First-principles data

[PBEsol] clean h-La2O3(0001) surface, band of the antisymmetric C-H stretch of CH3 bonded to Si (the lower in wavenumber of 2 such; 5 modes per cell) at the reacting site after the step SiMe3(NMe2) → SiMe3* + NMe2*, in-plane cell area of 1.2 nm² (remark: the product may have lower forms): mean length of the bonds involved in the stretch = 1.107 Å
[transition-state theory on RPBE with PBEsol's prefactor] a single Pd adatom at a B step (with a triangular microfacet) of Ru(0001) (remark: the same calculation in r2SCAN+rVV10 missed its lab check on barriers): hopping rate per path along the step edge, at its foot, at 25 °C = 59000 s⁻¹, hopping rate per path along the step edge, at its foot, at 100 °C = 1.8e+06 s⁻¹, hopping rate per path along the step edge, at its foot, at 250 °C = 9e+07 s⁻¹, hopping rate per path along the step edge, at its foot, at 400 °C = 7.8e+08 s⁻¹